Simulation summary

Within GGA-PBEsol, Ag2PbMnCl6 (R-3, #148) is found to have a θD from the mean sound velocity of 156.3 K.

Within PET-OMat-S (machine-learned potential), Sr2Ni4Mg5Zn (Cmmm, #65) is found to have a θD from the mean sound velocity of 319.1 K.